Calculated properties

r2SCAN+rVV10 gives La6Ge2PS3 (C2/m) an elastic constant C46 of -9.0 GPa.

r2SCAN+U gives Mn₅(AsO₄)₃Cl (P6₃/m, #176) a n(Mn 3d) per atom summed over filled states of 5.2, a band center ε_3d − E_VBM of occupied Mn states of -2.37 eV, a n(As 4s) per atom summed over filled states of 0.5, a band center ε_4s − E_VBM of occupied As states of -9.58 eV, a n(As 4p) per atom summed over filled states of 1.2 and a band center ε_4p − E_VBM of occupied As states of -5.96 eV.

r2SCAN+U gives CuMn₂(AsO₄)₂ (P1̄, #2) an energy offset ΔE to the next same-spin valence band of 0.05 eV.

r2SCAN predicts that Ca4Zn3Si (Pmm2) has an average Bader volume per Ca atom of 16.5 Å³, an average Bader volume per Zn atom of 34.4 Å³ and an average Bader volume per Si atom of 36.9 Å³.

r2SCAN+rVV10 shifted to the HSE06 gap predicts that CsHgBr₃ (cesium mercury bromide) (P3₁21, #152) has a RI (long-wavelength limit) of 2.01, an electronic part of the relative permittivity (ε_el) of 4.04, a 589 nm refractive index of 2.15, an optical birefringence (λ → ∞) of 0.066, a birefringence at 589 nm of 0.077 and a threshold energy for direct absorption of 1 per micrometer of 2.54 eV.

r2SCAN gives the Ag-Ga compound Ag₅Ga₃ (Pmm2, #25) an average Bader volume per Ag atom of 17.5 Å³ and an average Bader volume per Ga atom of 16.2 Å³.

r2SCAN+rVV10 shifted to the HSE06 gap predicts that Bi₄GeTe₇ (P3̄m1, #164) has a RI (long-wavelength limit) of 5.26, an electronic part of the relative permittivity (ε_el) of 27.7, a 589 nm refractive index of 7.32, an optical birefringence (λ → ∞) of 0.240, a birefringence at 589 nm of 0.835 and a threshold energy for direct absorption of 1 per micrometer of 1.08 eV.

r2SCAN predicts that the Ca-Ag-Ga compound Ca₃Ag₂Ga₂ (Pbcm, #57) has an atomic volume of 24.1 Å^3/atom.

r2SCAN predicts that CaPd₃P₂ (calcium palladium phosphide) (C2/m, #12) has a L* value of 74, an a* of 7, a yellowness (b*) of 12 and a chroma C* of 14.

r2SCAN predicts that Y5Rh2Sb (I4/mcm) has a principal component of the electric field gradient at the rhodium site of 4.42 ×10²¹ V/m², an asymmetry parameter of the electric field gradient at Rh of 0.87, a principal component of the electric field gradient at the antimony site of -0.70 ×10²¹ V/m², an asymmetry parameter of the electric field gradient at Sb of 0.00, a Sb quadrupolar coupling constant C_Q (absolute value) of 9.24 MHz and a max. NQR freq. (Sb) of 2.77 MHz.

r2SCAN+rVV10 predicts that K₃CePa₃Se₈ (potassium cerium protactinium selenide) (R3̄m, #166) has a magnetization of 0.15 T and a spin polarisation at the Fermi level of 100 %.

r2SCAN+rVV10 gives C9H14O5 (P21) an effective mass of electrons of 21.00 mₑ.

r2SCAN+rVV10 predicts that CaLaSb (calcium lanthanum antimonide) (I4/mmm, #139) has an elastic constant C11 of 84.5 GPa, an elastic constant C12 of 37.9 GPa, an elastic constant C13 of 23.9 GPa, an elastic constant C33 of 122 GPa, an elastic constant C44 of 26.2 GPa and an elastic constant C66 of 52.9 GPa.

HSE06 gives AgIO₂F₂ (Cmcm, #63) a computed band gap E_g of 4.27 eV.

r2SCAN predicts that the Rh-Pd-Pt-Cu compound RhPdPtCu (P4mm, #99) has a 450 nm reflectance of 65 %, a 550 nm reflectance of 70 %, a 633 nm reflectance of 73 % and a 650 nm reflectance of 73 %.

r2SCAN gives TmNbO4 (C2/c) a n(Tm 5d) per atom summed over filled states of 1.1, a band center ε_5d − E_VBM of occupied Tm states of -2.99 eV, a n(Nb 4d) per atom summed over filled states of 2.5, a band center ε_4d − E_VBM of occupied Nb states of -3.49 eV, a n(O 2p) per atom summed over filled states of 4.8 and a band center ε_2p − E_VBM of occupied O states of -2.19 eV.